First-principles data

Task: estimate the optB88-vdW result for Pt3Pd3Ag3InGa2 (Cmm2, #35) (remark: doubtful: it includes the strain energy of another functional's geometry).
Answer: energy relative to the composition-weighted average of PtPdAgGa and PtPdAgIn in their P4mm forms 20.24 meV per atom